Simulation summary

## Ru growth on Ru(0001) by thermal ALD, half-cycle A: Ru(CO)5, half-cycle B: H2O, doses: 10 Pa for 2 s then 100 Pa for 10 s, with 5 s purges
a mean-field microkinetic model on optB88-vdW//rev-vdW-DF2 (worse than guessing on published processes) results
remark: this model missed its lab check; the model has no sink for the precursor's carbon, so any that stays limits growth; unlimited, CVD-like growth from an endless supply of gas
net growth per cycle of ruthenium at a deposition temperature of 100 °C: 5.5 atoms/nm²

## thermal ALD of RuSi on Ru/Si-terminated CsCl-type RuSi(110) from RuH2(PF3)4, then SiH2Cl2, doses: 10 Pa for 2 s then 100 Pa for 10 s, with 5 s purges
a mean-field microkinetic model on r2SCAN+rVV10//rev-vdW-DF2 (worse than guessing on published processes) results
remark: this model missed its lab check; growth from the precursor alone may be false; some by-products' volatility is assumed; unlimited, CVD-like growth from an endless supply of gas, off the film's composition; the precursor alone deposits more if its residues can form a compound; not yet steady
net growth per cycle of ruthenium at a deposition temperature of 400 °C: 1.0 atoms/nm²
net growth per cycle of silicon at a deposition temperature of 400 °C: 1.5 atoms/nm²